{"formula": "orthorhombic LaRhGe2 (1 3 1) surface", "sg": "Cmcm", "case": "top layer Rh, then Ge", "xc": "r2SCAN meta-GGA", "work function [eV]": 3.76}
{"formula": "thoreaulite (SnTa2O6)", "case": "O diffusion via vacancies, ion charge: -2, path: the easiest", "xc": "HSE06 on a learned potential's paths", "migration barrier [eV]": 1.13}